Computed values

formula; case; method; remark; electron-impact ionization rate coefficient (Maxwellian electrons, kT = 2 eV) [m³/s]; electron-impact ionization rate coefficient (Maxwellian electrons, kT = 3 eV) [m³/s]; electron-impact ionization rate coefficient (Maxwellian electrons, kT = 5 eV) [m³/s]; electron-impact ionization rate coefficient (Maxwellian electrons, kT = 10 eV) [m³/s]
gaseous GaH(NH2); name: amidohydridogallium; binary-encounter-Bethe (BEB) theory on G0W0 levels//ωB97X-D3(BJ); not checked against measurements; 4.1e-16; 2.5e-15; 1.2e-14; 5.4e-14
gaseous Ti(SH)2; name: bis(sulfanyl)titanium; binary-encounter-Bethe (BEB) theory on G0W0 levels//ωB97X-D3(BJ); not checked against measurements; 7.6e-16; 5.1e-15; 2.7e-14; 1.2e-13